{"formula": "Y-substituted wurtzite GaN (16.7% cation-site substitution)", "case": "(0001) film, -3% biaxial strain, one Ga40Y8N48 SQS, single-domain", "xc": "GGA-PBEsol", "remark": "the same calculation in r2SCAN+rVV10 missed its lab check", "effective piezoelectric coefficient d33,f of a clamped film along the film normal [pm/V]": 1.99}
{"formula": "amorphous InGaZnO_x (In/Ga/Zn molar ratio 1/3/2)", "case": "Ga atom (bonded to 5 O; to 6 O without the defect; 2.77 Å from the defect) at an O vacancy holding two H (charge +2; as one H on metal and a hydroxyl; the missing O was bonded to 1 In, 1 Ga and 2 Zn; nearest metals Ga at 1.7 Å, Zn at 2.1 Å, Zn at 2.3 Å, In at 2.8 Å and Ga at 3.5 Å)", "xc": "HSE06 on r2SCAN geometries", "remark": "such values missed their lab check; a learned potential made the glass", "quadrupole interaction constant C_Q of the ⁷¹Ga nucleus [MHz]": 13.8}
{"formula": "SiO2 on the (0001) and (000-1) surfaces of 4H-SiC", "case": "O dangling bond (backed by one Si) (charge -1; 3.4 Å into the amorphous SiO2 from the interface at the Si face (0001) of 4H-SiC; nearest its centre are O at 0.0 Å, Si at 1.5 Å and O at 2.7 Å) in a stack", "xc": "PBEsol on HSE06 geometries", "remark": "atoms' shifts narrowly missed their lab check; one small model of the interface", "change in initial-state Si 2p binding energy caused by the defect at one atom 3.7 Å from its centre [eV]": -0.63, "change in initial-state O 1s binding energy caused by the defect at one atom 3.7 Å from its centre [eV]": -0.54, "change in initial-state O 1s binding energy caused by the defect at one atom 3.8 Å from its centre [eV]": -0.75}
{"formula": "Cr–Te pair (neutral atoms, isolated)", "case": "head-on approach along the lowest potential curve found, at the stated c.m. energy", "xc": "scalar-relativistic r2SCAN", "remark": "not checked against measurements", "classical turning point at 1 eV [Å]": 1.918, "classical turning point at 3 eV [Å]": 1.829, "classical turning point at 10 eV [Å]": 1.647, "classical turning point at 30 eV [Å]": 1.410, "classical turning point at 100 eV [Å]": 1.126, "classical turning point at 300 eV [Å]": 0.864}
{"formula": "B2 RhGa", "case": "crystal structure from r2SCAN", "xc": "HSE06 + Boltzmann transport with a constant relaxation time", "remark": "the same calculation in r2SCAN missed its lab check on Hall coefficients for a constant mean free path; the mean Hall coefficient's sign depends on the scattering that is assumed", "ordinary Hall effect (OHE) coefficient at 295 K (weak field, negative for electrons) [×10⁻¹⁰ m³/C]": 0.748}
{"formula": "silicon-doped wurtzite GaN (18.8% of the cation sites) with 6.25% compensating cation vacancies", "case": "cell relaxed to zero stress, single Ga36Si9N48 SQS, all units switched together via the layered hexagonal phase", "xc": "r2SCAN+rVV10", "average displacement of the anions with respect to the cations [Å]": 1.259, "mean effective charge of an anion over its switching displacement [e]": -2.98}
{"formula": "Ir", "sg": "Fm-3m", "case": "strained along the (110) plane normal, no lateral cell relaxation", "xc": "GGA-PBEsol", "remark": "not checked against measurements; in r2SCAN an instability sets in before the peak", "uniaxial-strain ideal strength σ_ideal at the first Cauchy stress maximum [GPa]": 48.0, "engineering strain at the peak of the tensile stress–strain curve [%]": 18}
{"formula": "clean tungsten (110) surface", "case": "reaction [C5H4N]* + HfI4 → I* + [C5H4N]HfI3* at a full inhibitor layer of pyridine (bound by pyridine → C5H4N* + ½ H2; 4.7 per nm²), 1.48 nm² periodic slab, gas held at 10 Pa", "xc": "transition-state theory on optB88-vdW//r2SCAN+rVV10", "remark": "not checked against measurements; from a constrained structure, not a true saddle; the product can fall back, so it assumes a further step that takes 1 s; with estimated vibrations", "log10 of the net turnover frequency in s⁻¹ at 150 °C, neglecting competing reactions": -29.1, "log10 of the net turnover frequency in s⁻¹ at 250 °C, neglecting competing reactions": -26.3, "log10 of the net turnover frequency in s⁻¹ at 350 °C, neglecting competing reactions": -24.3}
{"formula": "a-InGaZnO4 (low density, 5.24 g/cc)", "case": "H atom (of a hydroxyl; nearest O at 0.968 and 2.37 Å; its O has Zn at 1.99 Å (which has 4 O), In at 2.19 Å (4 O)) at interstitial H (charge -1; as a hydroxyl; nearest metals In at 2.6 Å, Zn at 2.6 Å, Ga at 3.0 Å, Ga at 3.0 Å and Ga at 3.1 Å)", "xc": "HSE06 on r2SCAN geometries", "remark": "such values missed their lab check, which had only other elements; a learned potential made the glass; metals trap two of the electrons, and in HSE06 such forms are almost never as stable as charge +1", "²H C_Q [MHz]": 0.296, "quadrupole asymmetry parameter η": 0.02}
{"formula": "the reaction CH4* → CH3* + H* on Si-terminated C49-TiSi2(021) (axes a < c < b)", "xc": "r2SCAN+rVV10//rev-vdW-DF2", "remark": "the same calculation in rev-vdW-DF2 missed its lab check; the barrier may be too low, as DFT didn't follow the whole path", "activation energy from the adsorbed reactant [eV]": 1.48, "apparent activation energy relative to the gas-phase reactant [eV]": 1.36}
{"formula": "H-saturated Ge(100)-2×1 (two H per dimer, one on each Ge)", "case": "band of the Mo-Cl stretch of Cl bonded to Mo (mixed with the skeletal bend at Mo bonded to Cl, Ge and two O; one mode per cell) at the reacting site after the step Ge-H* + MoO2Cl2 → Ge-MoO2Cl* + HCl, cell area 1.3 nm²", "xc": "GGA-PBEsol", "remark": "the product may have lower forms", "average length of the stretching bonds [Å]": 2.256}
{"formula": "4H-SiC", "sg": "P63mc", "case": "As on Si's site next to interstitial O, 4H polytype, charge 0, spin 1/2, on the quasi-cubic site of Si, about C1 symmetry, nucleus: As with 4 C at 1.89 to 1.92 Å, part of the defect, 3.66 Å from the atom with the most spin", "xc": "PBEsol on HSE06 geometries", "remark": "this charge is never the stable one; probably depends on the cell's size", "C_Q(⁷⁵As) [MHz]": -25.7, "Voronoi atomic spin population ρ [electrons]": 0.012}
{"formula": "TiN(111) slab with NH groups filling all the positions that would continue the N sublattice", "case": "tetrakis(dimethylamido)hafnium adsorbed, 0.93 nm² periodic slab, gas held at 10 Pa", "xc": "transition-state theory on optB88-vdW//r2SCAN+rVV10", "remark": "not checked against measurements", "log10(θ) at adsorption-desorption equilibrium for the intact molecule, 250 °C, reactions ignored": -5.9}
{"formula": "gas-phase reaction HfCp2Me2 + NH3 → HfCpMe2(NH2) + CpH", "xc": "transition-state theory on ωB97M-V//PBE0-D3(BJ)", "remark": "not checked against measurements; the barrier from the reactants' complex may be much higher", "common logarithm of the pseudo-unimolecular rate constant in s⁻¹ at 200 °C with the co-reactant at 100 Pa": -13.3, "common logarithm of the pseudo-unimolecular rate constant in s⁻¹ at 300 °C with the co-reactant at 100 Pa": -10.5, "common logarithm of the pseudo-unimolecular rate constant in s⁻¹ at 400 °C with the co-reactant at 100 Pa": -8.5}
{"formula": "decomposition of chemisorbed or physisorbed CH2CH to surface-bound CH2C and H on Al/Rh-terminated RhAl(110)", "xc": "rev-vdW-DF2", "remark": "this method missed its lab check", "activation energy from the adsorbed reactant [eV]": 0.51}
{"formula": "gaseous HfCl4(NCMe)⁻", "case": "doublet, anion of: (acetonitrile)tetrachlorohafnium", "xc": "ωB97X-D3(BJ)", "charge on the Hf atom from Hirshfeld population analysis (HPA) [e]": 0.56, "min. signed Hirshfeld charge on one Cl atom [e]": -0.35, "highest q_Hirshfeld among the Cl atoms [e]": -0.27, "Hirshfeld charge on the acetonitrile ligand [e]": -0.34, "Hirshfeld spin density on Hf": 0.14, "lowest spin population on an individual chlorine atom from Hirshfeld analysis": 0.00}